Computed values

| formula | system | theory | ¹⁴N A-tensor eigenvalue of smallest magnitude [MHz] | principal component of A(¹⁴N) with the second-largest magnitude [MHz] | A(¹⁴N) principal value (largest in magnitude) [MHz] | core-polarization contribution to the ¹⁴N isotropic hyperfine coupling constant [MHz] |
|---|---|---|---|---|---|---|
| AlN | Y dopant on an Al site complexed with the N vacancy (Y_Al–V_N), charge -2, spin 1/2, about Cs symmetry, nucleus: N with 4 Al at 1.86 to 1.99 Å, 3.53 Å from the atom with the most spin, mean of 2 alike | HSE06 | 30.6 | 30.8 | 38.2 | -1.90 |